First-principles data

Be2SnSiP4 (I-4), (001) in-plane biaxial strain of +3%; DFT (r2SCAN); out-of-plane strain ε_⊥ for the (001) orientation: -2.303 %
Sn2GeSiAs4 (I-42m); DFT (r2SCAN); mass density: 5.173 g/cm³; average nearest-neighbour interatomic distance: 2.510 angstrom; cell parameter a: 6.598 angstrom; length of lattice vector c: 9.405 angstrom; average distance from the Sn site to its 4 nearest neighbors: 2.711 angstrom
magnesium aluminum gallium oxide (Mg2Al3GaO8) (R-3m); DFT (r2SCAN); ΔH_f: -3.03 eV per atom
wurtzite HgS; CAM-B3LYP; theoretical smallest valence-to-conduction band gap at the same k-point: 2.917 eV [lab value: HgS (red, P3121): band gap = 2.07 eV]
intermetallic WMn2 (Fd-3m); hybrid DFT (HSE06); density of states N(E) averaged over approximately E_F ± 0.2 eV: 0.847 states/eV per atom
intermetallic Mg2PdAl (P6_3/mmc); DFT-PBEsol; ΔH_f: -0.50 eV per atom
In2Al2AsBi3 (P-4m2); DFT (r2SCAN) (remark: without LO-TO splitting); maximum zone-center phonon frequency (no LO-TO splitting): 303 cm^-1
ZrCu4ZnAl2 (P4/mmm); r²SCAN+SOC; volume: 14.0 Å³/atom
ordered MgSe0.125Te0.875 (P3m1); PET-OMat-S (machine-learned potential); elastic modulus C44: 10.95 GPa; ν_H: 0.343; longitudinal sound velocity v_l (polycrystalline): 3.772 km/s; isotropic aggregate V_S: 1.845 km/s; Debye temperature (elastic): 191.4 K
yttrium indium scandium telluride (YInSc2Te2) (P4mm), (001) in-plane biaxial strain of +1.6%; PET-OMat-S (machine-learned potential); lowest zone-center optical phonon frequency (negative if imaginary): 22.29 cm^-1
barium cobalt germanide (BaCo2Ge2) (I4/mmm), at the lattice parameters of CaCo2Ge2; DFT (r2SCAN); density of states N(E) averaged over approximately E_F ± 0.2 eV: 0.491 states/eV per atom
Cu3VSSe3 (R3m); PET-OMAD-S+D3(BJ) (machine-learned potential); Hill shear modulus: 24.25 GPa; Young's modulus (Voigt–Reuss–Hill average): 62.17 GPa; elastic modulus C11: 82.15 GPa; elastic modulus C12: 31.53 GPa; elastic modulus C13: 33.38 GPa; elastic modulus C33: 67.49 GPa
zirconium titanium nitride (ZrTi2N3) (P4/nmm); PET-OMat-S (machine-learned potential) (remark: without LO-TO splitting); maximum zone-center phonon frequency (no LO-TO splitting): 572 cm^-1
ordered Hf0.5Ti0.5Al2 (F-43m); DFT-PBEsol (remark: doubtful); electron-phonon resistivity at 300 K: 31.8 μΩ cm
calcium vanadium oxide (CaV2O6) (C2/m), [001] axis strained uniaxially by -1%; hybrid DFT (HSE06); theoretical smallest valence-to-conduction band gap at the same k-point: 4.519 eV
Sn3Ge2C (I-4m2), -2% uniaxial strain along [001]; hybrid DFT (HSE06); volume: 23.7 Å³/atom